reaction CH$_3$* + O* → CH$_2$* + OH* on the Ru(10-11) surface by rev-vdW-DF2 (remark: this method missed its lab check) => activation barrier from the separately adsorbed reactants 1.37 eV
reaction MoCl$_5$* + Al* → MoCl$_4$* + AlCl* on the Mo(110) surface by rev-vdW-DF2 (remark: this method missed its lab check; close to its periodic image, so may depend on the cell's size; only an estimate, as no saddle converged; further bonds break past the saddle) => activation barrier from the separately adsorbed reactants 0.34 eV